DFT results

r2SCAN on r2SCAN+rVV10 geometries run on clean Y₂O₃(111) (bixbyite, space group Ia-3), surface Y atom (bonded to 5 O, and to F of the adsorbate; 0.9 Å below the adsorbate-free surface's top heavy atom; one of 2 alike) beside reacted MoF6 (split into F5Mo (on O and Y) and F (on Y)), at a coverage of 0.52/nm² (remark: other products may be lower) finished: Bader charge on Y in the ground state = 2.24 e, Bader charge of Y with the core hole (hole charge included) = 2.55 e, spread of initial-state Y 3d5/2 binding-energy shifts over like sites (maximum minus minimum) = 0.24 eV